elementary step AlH(CH$_3$)$_2$* + RhCl(CO)$_2$* → AlH(CH$_3$)$_2$Cl* + Rh(CO)$_2$* on Al/Rh-terminated RhAl(110)
functional: RPBE//rev-vdW-DF2
remark: a bond is so stretched that an adsorbate may be little more than its pieces; the barrier may be far too high, as the path may not begin at the reactant's lowest pose
activation energy relative to the separately adsorbed reactants: 0.37 eV

elementary step C$_6$H$_6$* + O* → cyclo-CCHCHCHCHCH* + OH* over Ir(111)
functional: rev-vdW-DF2
remark: this method missed its lab check
activation energy relative to the separately adsorbed reactants: 1.83 eV

reaction Mo(CH$_3$)F$_4$* + H* → MoF$_4$* + CH$_4$* on the Mo(110) surface
functional: r²SCAN+rVV10//rev-vdW-DF2
remark: the same calculation in rev-vdW-DF2 missed its lab check; only an estimate, as no saddle converged
activation energy relative to the separately adsorbed reactants: 1.19 eV

reaction NH3* + Cl* → NH2* + HCl* on Ni/Si-terminated NiSi(010) (axes b < a < c)
functional: r²SCAN+rVV10//rev-vdW-DF2
remark: the same calculation in rev-vdW-DF2 missed its lab check; a lower minimum lies just before the saddle
activation energy relative to the separately adsorbed reactants: 1.54 eV

reaction H2O* + Cl* → HCl* + OH* on Si/Ti-terminated C54-TiSi2(131) (axes a < b < c)
functional: r²SCAN+rVV10//rev-vdW-DF2
remark: the same calculation in rev-vdW-DF2 missed its lab check; freeing the products takes more than this barrier; a reactant or product has no intact minimum
activation energy relative to the separately adsorbed reactants: 1.42 eV

IrSi(011) surface step from Si$_3$H$_8$* + Cl* to SiH$_3$SiH$_2$SiH$_2$* + HCl* (terminating layer Si, crystal axes b < a < c)
functional: optB88-vdW//rev-vdW-DF2
remark: the same calculation in rev-vdW-DF2 missed its lab check; only an estimate, as no saddle converged; further bonds break past the saddle
activation energy relative to the separately adsorbed reactants: 0.56 eV

cyclo[C(CH$_2$)CHCHCHCH]* + O* → cyclo[C(CH$_2$)CCHCHCH]* + OH* on Pt(111)
functional: optB88-vdW//rev-vdW-DF2
remark: the same calculation in rev-vdW-DF2 missed its lab check
activation energy relative to the separately adsorbed reactants: 1.53 eV

surface reaction RhCl(CO)$_2$(ads) + BH$_2$(ads) → Rh(CO)$_2$(ads) + BH$_2$Cl(ads) on Rh(111)
functional: optB88-vdW//rev-vdW-DF2
remark: the same calculation in rev-vdW-DF2 missed its lab check
activation energy relative to the separately adsorbed reactants: 0.65 eV

reaction CH$_2$CN* + O* → CHCN* + OH* on the W(110) surface
functional: optB88-vdW//rev-vdW-DF2
remark: the same calculation in rev-vdW-DF2 missed its lab check
activation energy relative to the separately adsorbed reactants: 1.70 eV

reaction CHCHCHCHCHCHCCH* + O* → CHCHCHCHCHCHCC* + OH* on the Cu(111) surface
functional: RPBE//rev-vdW-DF2
remark: close to its periodic image, so may depend on the cell's size
activation energy relative to the separately adsorbed reactants: 0.73 eV

cyclo[C(CHCH$_3$)CHCH(O)CHCH]* + O* → cyclo[C(CCH$_3$)CHCH(O)CHCH]* + OH* on Ru(10-11)
functional: rev-vdW-DF2
remark: this method missed its lab check; a lower path, on which other bonds change too, may exist
activation energy relative to the separately adsorbed reactants: 1.40 eV

the reaction Ni(Me-amd)* + H* → Ni* + HMe-amd* on Ni(111), HMe-amd: N,N'-dimethylacetamidine, Me-amd: N,N'-dimethylacetamidinate
functional: rev-vdW-DF2
remark: this method missed its lab check
activation energy relative to the separately adsorbed reactants: 1.21 eV

reaction of adsorbed Al(N(CH3)2)2 with adsorbed TiI4 to form adsorbed Al(N(CH3)2)2I and TiI3 on the Al-terminated (110) surface of γ-TiAl
functional: rev-vdW-DF2
remark: this method missed its lab check; an adsorbed state has a lower form, perhaps behind a barrier; the program warned about an electronic state; close to its periodic image, so may depend on the cell's size; a lower minimum lies just before the saddle; the top lies below the separated reactants or products
activation energy relative to the separately adsorbed reactants: -1.32 eV

Mo(OH)Cl$_4$* + H* → MoCl$_4$* + H$_2$O* on Si-terminated tetragonal MoSi$_2$(112)
functional: optB88-vdW//rev-vdW-DF2
remark: the same calculation in rev-vdW-DF2 missed its lab check; the surface itself rearranges; the saddle is only one stage's, and another may be higher; DFT didn't follow the whole path
activation energy relative to the separately adsorbed reactants: 1.64 eV

step NiCl$_2$(ad) + Al(ad) → AlCl(ad) + NiCl(ad) on the Al/Ni termination of NiAl(110)
functional: optB88-vdW//rev-vdW-DF2
remark: the same calculation in rev-vdW-DF2 missed its lab check; a lower minimum lies just before the saddle
activation energy relative to the separately adsorbed reactants: 0.10 eV

step Ti(CH$_3$)Br$_3$* + H* → TiBr$_3$* + CH$_4$* on Al$_3$Ti(110) with Al termination
functional: r²SCAN+rVV10//rev-vdW-DF2
remark: the same calculation in rev-vdW-DF2 missed its lab check
activation energy relative to the separately adsorbed reactants: 0.97 eV